Computed values

GeP4SiZn2 [I-4, no. 82] by DFT (r2SCAN) (remark: doubtful: it includes the strain energy of another functional's geometry) -> formation energy -0.34 eV per atom
4H-S2Sn, free-standing 2D crystal, 2 layers by revPBE+D3(BJ) (remark: doubtful) -> electron affinity χ 5.49 eV; vs experiment: S2Sn (P-3m1): electron affinity = 4.16 eV (single crystal, 300 K, slight surface contamination, possible band bending, XPS and IPES)
GeN4Si2 [P2_1/m, no. 11], Ge-site vanadium, 1 in 4 by DFT-PBE -> largest atomic spin magnetic moment 1.044 Bohr magnetons
jacutingaite (HgPt2Se3), Pt-site Ga (Ga_Pt) (4-fold site), 1 in 12 by DFT (r2SCAN) -> substitution energy E_sub 0.47 eV